Simulation summary

Compound & Method & Remark & d(Br_ads–Hf_surf), shortest [Å] & Minimum Si(ads)-Si(surf) bond distance [Å] & d(I_ads–Hf_surf), shortest [Å] & d$_{max}$(Br-Si) within the adsorbate [Å] & Si-I bond length of the adsorbed species [Å] \\
\hline
Si-terminated HfSi(210) slab with SiBr$_{3}$I adsorbed (bulk axes b < c < a) & rev-vdW-DF2 & an adsorbate has partly split; a pose with a barely broken bond is lower; some starts fell apart, so it may be short-lived & 2.66 & 2.82 & 2.83 & 2.81 & 3.10 \\